Calculated properties

Si dangling bond (three C back bonds) near the interface of SiO2 with the polar faces of 4H-SiC, 0.8 Å into the 4H-SiC from interface 1, the Si face, (0001), of 4H-SiC against SiO2, total charge 0, reaction: among the atoms of Si-H + H2S, a step that breaks Si-H and S-H and forms Si-H, Si-S and O-H by HISS + transition-state theory with a kT/h prefactor (remark: one path at one site in one model; a more direct path may be much lower; not checked against measurements) => log10 k_f (k_f in s⁻¹, ZPE-corrected) at 125 °C -7.2, log10 k_f (k_f in s⁻¹, ZPE-corrected) at 400 °C 1.2, log10 of the ZPE-corrected reverse rate constant in s⁻¹ at 125 °C 6.4, log10 of the ZPE-corrected reverse rate constant in s⁻¹ at 400 °C 9.3
N absorbed interstitially just under the Si-terminated TaSi2(10-12) surface, nitrogen overlayer of 9.8 atoms/nm² (10 per cell), most loosely bound atom at its most stable interstitial site 2.15–4.3 Å deep, others left adsorbed by BEEF-vdW on rescaled rev-vdW-DF2 geometries (remark: the same calculation in rev-vdW-DF2 missed its lab check on pure metals; the layer reconstructs the surface, and other reconstructions may be lower) => relative energy vs. surface N 2.00 eV
W(110)–monoclinic HfO2(010)–W(110) junction with O added at an areal density of 5.6 nm⁻², O atom (bonded to 2 Hf at 1.95 to 1.99 Å and 1 W at 2.15 Å; 2.0 Å from the defect's centre; 2.2 Å into the monoclinic HfO2(010) from the electrode's outer plane) at an O vacancy (3.9 Å into the monoclinic HfO2(010) from the electrode's outer plane) in a stack by r2SCAN ΔSCF (remark: atoms' shifts narrowly missed their lab check; one small model of the interface; includes a wider rearrangement of the stack) => defect-induced shift in the O 1s binding energy of the same atom 0.20 eV
HfN in Fm-3m, No. 225, tensile axis ∥ [110], all other σ_ij = 0 by r2SCAN meta-GGA => interatomic distance of the most elongated Hf-N neighbor pair at 0% strain in tension 2.261 Å, interatomic distance of the most elongated Hf-N neighbor pair at 1% strain in tension 2.268 Å, interatomic distance of the most elongated Hf-N neighbor pair at 2.5% strain in tension 2.278 Å, interatomic distance of the most elongated Hf-N neighbor pair at 5% strain in tension 2.296 Å, interatomic distance of the most elongated Hf-N neighbor pair at 7.5% strain in tension 2.318 Å, interatomic distance of the most elongated Hf-N neighbor pair at 10% strain in tension 2.340 Å
the aqueous cleavage of the Cd-Se bond of Cd(OH)(H2O)2-SeH (a cluster model of CdSe) by OH⁻, 3 further explicit waters, etchant at 1 mol/L, hydrolysis by PBE0-D3(BJ)/SMD//B3LYP-D4 (remark: this method missed its lab check; the metal has fewer neighbors than in many solids, so may react far more easily than its film; the metal may hold too few waters; ωB97M-V's barriers on metals are below measured ones) => effective activation Gibbs energy at 25 °C (maximum rise above the lowest preceding minimum, reactants included) 62.1 kJ/mol, log10 of the Eyring rate constant per bond (s⁻¹) at 25 °C and 1 M etchant 1.9
CH2CO adsorbed on the Al/Ru-terminated RuAl(110) surface by RPBE//rev-vdW-DF2 (remark: the same calculation in rev-vdW-DF2 missed its lab check; some starts fell apart, so it may be short-lived) => energy of adsorption (negative = exothermic) -1.17 eV, formation energy referenced to gas-phase CH4, H2O and H2 2.78 eV
Si0.75Ge0.25 grown pseudomorphically on Si(001), Si atom (bonded to 3 Si at 2.36 to 2.50 Å; 2.0 Å from the defect's centre; 7.8 Å into the Si from the other interface) at a Si vacancy (charge 0; 7.5 Å into the Si from the interface) in a stack by HSE06 ΔSCF (remark: atoms' shifts narrowly missed their lab check; one small model of the interface; the frozen core made Si's shifts 12% too large in test molecules; includes this model's interface dipole) => Si 2p CLS vs. the mean BE in the defect-free Si0.75Ge0.25 interior 0.05 eV
clean β-Ga2O3(010), ordered monolayer of the amine C6H7N (R-NH2 → RNH2*, R = phenyl), coverage 4.37 molecules nm⁻², 3 per surface cell by rev-vdW-DF2 (remark: this kind of calculation missed its lab check) => monolayer thickness (top atom of the uncoated surface to top atom of the molecules, excluding H) 5.3 Å